Calculated properties

crystal	space group	case	functional	remark	result
Mo2 S3 Se1	C2/m, #12	-	PBE+D3(BJ)	-	hole mass (harmonic mean over directions) 0.784 m_e
Ge1 N4 Si1 Zn2	Pc, #7	-	DFT-PBEsol	-	hole mass (harmonic mean over directions) 1.062 m_e; energy of mixing from ZnGeN2 and ZnSiN2 in the Pna21 structure 2.417 meV/atom
As1 Ga5 N1 P3	Cm, #8	-	PBE+D3(BJ)	doubtful: the gap is so narrow that the bands may be inverted	hole mass (harmonic mean over directions) 0.092 m_e
Bi1 Sb3 Te6	Cm, #8	2D form, 1 layer	PBE+D3(BJ)	doubtful	hole mass (harmonic mean over directions) 0.271 m_e
zirconium sulfide (ZrS2)	-	2D form	GFN1-xTB (tight binding)	doubtful	hole mass (harmonic mean over directions) 1.366 m_e
H4MgZnO4	C2/m	-	DFT-r2SCAN	doubtful	hole mass (harmonic mean over directions) 1.354 m_e
Cs6 F2 S1 Te1	Fm-3m, #225	-	DFT-PBEsol	-	hole mass (harmonic mean over directions) 0.900 m_e
Zn2Cd2S3Se	Cm	-	GLLB-SC	-	hole mass (harmonic mean over directions) 0.442 m_e
ScInGa2O6	Cm	-	DFT-PBE	doubtful	hole mass (harmonic mean over directions) 1.216 m_e
Cs2Y2Hg2Se5S	Amm2	-	DFT-r2SCAN	-	hole mass (harmonic mean over directions) 0.546 m_e; energy of mixing from CsYHgSe3 and CsYHgS3 in the Cmcm structure 0.051 meV/atom
LiBiHfTiO6	R3	-	DFT-PBE	-	hole mass (harmonic mean over directions) 2.265 m_e
tungsten molybdenum oxide (W3MoO12)	P4/mmm, #123	-	DFT-PBEsol	doubtful: the gap is so narrow that the bands may be inverted	hole mass (harmonic mean over directions) 1.734 m_e